Calculated properties

* ScV₂O₆ (Cm, No. 8): r2SCAN+U calculated Kane energy of the transition across the least direct gap 0.03 eV, calculated height of the onset of absorption above the band gap 0.05 eV, birefringence at 589 nm 0.278, refractive index at 589 nm 2.30
* Sr2OsH6 (Fm-3m): r²SCAN volume 12.3 Å³/atom
* MnFeB3 (Cmcm), (131) surface: r²SCAN work function 4.88 eV
* TaSbO4 (I41/amd): r2SCAN+rVV10 formation energy -2.12 eV/atom